Simulation summary

According to DFT (r2SCAN), LaIrH6 [R-3m, No. 166] has a volume of 9.7 Å³ per atom.
At the r²SCAN+rVV10 level, (C4H4N2)(C2Br4) [P-1] shows a density of 2.72 g/cm³, an energy above competing phases of 388 meV/atom and a cohesive energy of 4.29 eV/atom.